DFT results

At the GGA-PBE level, a (0001)-oriented hexagonal Cu3Sn surface [P63/mmc, no. 194] (t_film = 6.5 Å) shows a mean distance to the nearest neighbour of 2.656 Å, a distance between the film's outermost nuclei of 4.880 Å and a shortest distance between two atoms of 2.608 Å. At the GGA-PBE level, a (110)-oriented bcc indium metal surface (t_film = 10.8 Å) shows a mean distance to the nearest neighbour of 3.231 Å, a distance between the film's outermost nuclei of 7.886 Å and a shortest distance between two atoms of 3.196 Å.